Computed values

formula, system, functional, remark, net number of Rh atoms deposited per unit area per cycle at 200 °C [atoms/nm²], net number of Rh atoms deposited per unit area per cycle at 300 °C [atoms/nm²], net number of Rh atoms deposited per unit area per cycle at 400 °C [atoms/nm²]
"rhodium thermal ALD on Rh(111), precursor Rh(CH2CHCH2)3, second reactant O2, third reactant CH3OH", "doses: 10 Pa for 2 s then 100 Pa for 10 s then 100 Pa for 10 s, with 5 s purges", a mean-field microkinetic model on optB88-vdW//rev-vdW-DF2 (worse than guessing on published processes), "this model missed its lab check; depends on steps whose barriers are unknown; the model has no sink for the precursor's carbon, so any that stays limits growth; self-limited growth", 0.94, 1.3, 1.2